First-principles data

## Si3H8(a) → SiH3SiHSiH3(a) + H(a) on Si-terminated Mo3Si(110) predosed to a coverage of 7.4 Br atoms/nm², 1.35 nm² surface supercell
rev-vdW-DF2 results
remark: this method missed its lab check on clean surfaces' barriers; the saddle has no imaginary mode on a rigid slab
E_TS relative to the gas-phase reactant: 0.58 eV

## cubic AsB [F-43m, cubic], substitutional copper impurity at the boron site, total spin moment of 1 μB in the -1 charge state and 0 μB in the -2 charge state
HSE06 results
trap level E_t − E_v (-/2-): 0.99 eV
trap depth E_c − E_t (-/2-): 0.83 eV

## H-transfer step from adsorbed CH3CHOH to the Pt(111) surface, CH3CHOH* → CH3COH* + H*
harmonic transition-state theory on r2SCAN+rVV10//rev-vdW-DF2 results
remark: the same calculation in rev-vdW-DF2 missed its lab check on barriers
log10 of the rate constant of the forward reaction in s⁻¹ at 200 °C: 9.7
log10 of the rate constant of the forward reaction in s⁻¹ at 300 °C: 10.2
log10 of the rate constant of the forward reaction in s⁻¹ at 400 °C: 10.6
log10 of the reverse rate constant in s⁻¹ at 300 °C, per site at unit coverages: 3.8

## bilayer of BiTeBr (Te-Bi-Br from the bottom) on BiTeBr (Br-Bi-Te from the bottom) in AcB BcA stacking, stacking written from the bottom layer up, anion sites capitalized
HSE06-D3(BJ) on r2SCAN+rVV10 geometries results
remark: not checked against measurements; sensitive to the layer spacing, which this method didn't relax
energy relative to AcB CaB stacking: 186.42 meV per unit cell

## gaseous ZrPh(OMe)3, name: trimethoxo(phenyl)zirconium
ωB97X-D3(BJ) results
q_Hirshfeld(Zr): 0.82 e
Hirshfeld group charge of Ph: -0.22 e
Hirshfeld q(OMe) per ligand: -0.20 e

## hydroxylated (-111) surface of monoclinic HfO2 with 2.3 terminal and 2.3 bridging OH groups per nm², O atom (in C6H14O2Ti; bonded to C and Ti) of the adsorbed product of the step O-H* + O-Ti(OiPr)3* → (O)2Ti(OiPr)2* + iPrOH (earlier: Ti(OiPr)4 binds at O-H and loses OiPr as iPrOH), areal coverage of 0.76 per square nanometer
HSE06 ΔSCF on r2SCAN+rVV10 geometries results
remark: not checked against measurements; the product may have lower forms
O 1s CLS relative to the O bonded to C and Ti in gas-phase titanium(IV) isopropoxide, Ti(OiPr)4: -0.11 eV

## rutile SnO2 [P42/mnm, #136], point defect Pd_{Sn}, charge +1, spin 1/2, about C2v symmetry, nucleus: Sn with 6 O at 2.06 to 2.09 Å, 4.87 Å from the atom with the most spin, mean of 4 alike
HSE06 results
net unpaired spin inside the atomic Voronoi polyhedron: 0.000 electrons

## reaction Cu(acac)2(g) + N2H4(g) → Cu(s) + 4/3 Hacac(g) + 2/3 CH3CCH(g) + 2/3 CH2CO(g) + NHNH(g) + 2/3 H2O(g), Hacac: acetylacetone (enol), acac: acetylacetonate
rev-vdW-DF2 results
remark: this method missed its lab check, putting depositions too far uphill
reaction energy without zero-point or thermal corrections: 2.35 eV
Δ_rG at 200 °C, p_i = 1 bar for every gas: 0.21 eV
Δ_rG at 300 °C, p_i = 1 bar for every gas: -0.17 eV
Δ_rG at 400 °C, p_i = 1 bar for every gas: -0.55 eV

## supported Bi_2 cluster on bare GaAs(110), not reacted with the substrate
r2SCAN+rVV10 results
remark: this method missed its lab check
E(heaped or upright) − E(flat-lying): 0.96 eV

## beta-Ga2O3 [C2/m], Cd on Ga's site, charge +1, spin 1, on the Ga site with 6 O at a mean 2.00 Å, about Cs symmetry
r2SCAN on HSE06 geometries results
integrated spin density summed over all Cd sites: 0.20 electrons
integrated spin density summed over all Ga sites: -0.03 electrons
integrated spin density summed over all O sites: 1.83 electrons

## m-ZrO2, point defect Be_{Zr}, charge -1, spin 1/2, about C1 symmetry, nucleus: Zr with 7 O at 2.04 to 2.27 Å, 2.27 Å from the atom with the most spin
HSE06 results
remark: this charge is never the stable one; the isotropic part is numerically unsure by about 3 MHz; the isotropic part lacks core polarization
isotropic component of the ⁹¹Zr hyperfine tensor: 6.28 MHz

## Ge_3≡Ge• plus OH near the Ge(001) interface with GeO2, 0.8 Å from interface 1 on the Ge side
r²SCAN results
remark: one site in one model; shallow levels aren't counted; a lower structure may be missing
stable charge q for E_V ≤ E_F ≤ E_C of Ge: 0.00 e

## isolated pyridine adduct WOCl4(py) with one Cl atom split off to give WOCl3(py), py: pyridine
PBE0-D3(BJ)//ωB97X-D3(BJ) results
remark: not checked against measurements
energy required to break the bond at T = 0 K: 2.42 eV

## polar orthorhombic (Pca21) ZrO2 with Ta on 6.25% of the cation sites and N on 3.12% of the anion sites, stress-free, single Zr30Ta2O62N2 special quasirandom structure, collective polarization reversal through the nonpolar tetragonal intermediate
HSE06 on r2SCAN+rVV10 geometries results
remark: not checked against measurements
activation barrier for ferroelectric switching: 42.2 meV per formula unit

## a-InGaZnO (In:Ga:Zn = 1:3:6), Zn atom (bonded to 4 O; 3.30 Å from the defect) at an O vacancy with one H 3.6 Å away (charge -1; as H on metal; the missing O was bonded to 4 Zn; the metals nearest to the vacant site are Zn at 1.6 Å, In at 1.6 Å, Zn at 1.9 Å, Zn at 3.3 Å and Zn at 3.5 Å)
r²SCAN results
remark: not checked against measurements; a learned potential made the glass; metals trap two of the electrons, and in HSE06 such forms are almost never as stable as charge +1; without the cell's charged background, about 0.2 eV higher per unit of positive charge; with the core hole its sign may differ
ΔE_B(Zn 1s, initial state) with respect to the pristine-film Zn average: 0.14 eV
Zn 1s binding energy shift in the initial-state approximation, relative to the same atom without the defect: 0.32 eV

## a-InGaZnO (In:Ga:Zn = 3:1:1), Ga atom (bonded to 4 O at 1.82 to 1.86 Å), melt-quench model no. 8, without defects
r2SCAN with semicore states results
remark: such values missed their lab check; a learned potential made the glass
⁷¹Ga QCC (C_Q): 16.5 MHz